Simulation summary

Calculations on the W interstitial (Wᵢ) in zincblende ZnS (space group F-43m, No. 216) with DD-RSH-CAM yield a shortest W–S separation, defect charge +3 of 2.57 angstrom, a shortest W–Zn separation, defect charge +2 of 2.56 angstrom, a shortest W–Zn separation, defect charge +1 of 2.54 angstrom, a shortest W–Zn separation, defect charge 0 of 2.53 angstrom and a shortest W–S separation, defect charge -1 of 2.39 angstrom.